Computed values

## InGaAl2O6 (Cm, #8), +1.5% biaxial strain parallel to (010)
DFT-PBEsol results
E$_{strained}$ − E$_{unstrained}$: 4.768 meV per atom
avg. in-plane stress (+ = tension): 4.937 GPa

## Ag$_{5}$CuSn$_{2}$ (Pmm2), -3% biaxial strain in the (100) plane
DFT-PBEsol results
E$_{strained}$ − E$_{unstrained}$: 16.95 meV per atom
avg. in-plane stress (+ = tension): -5.015 GPa